DFT results

When a surface Ir atom (bonded to 9 Ir, and to W of the adsorbate; level with the adsorbate-free surface's top heavy atom; one of 3 alike) beside the adsorbed product of the step W(CO)5* → W(CO)4* + CO* (earlier: W(CO)6 dissociates at its bond to CO) on uncovered (111) face of iridium (adsorbed at an areal density of 0.98/nm²) is calculated with r²SCAN+rVV10 (remark: the product may have lower forms), the shortest bond length Ir-Ir is 2.68 Å, the longest bond length Ir-Ir is 2.76 Å and the bond length Ir-W (to the adsorbate) is 2.65 Å.